## HfMn5Nb4 (P4/mmm)
DFT (r2SCAN) results
formation energy per atom: 0.01 eV/atom